Q: What does HSE06 + spin-orbit coupling give for hole carriers in K2NiF4-type dicalcium silicate?
A: The maximum S²σ/τ at room temperature is 18 ×10¹⁰ W/(m K² s), the maximum S²σ/τ at 600 K is 42 ×10¹⁰ W/(m K² s) and the maximum S²σ/τ at 900 K is 61 ×10¹⁰ W/(m K² s).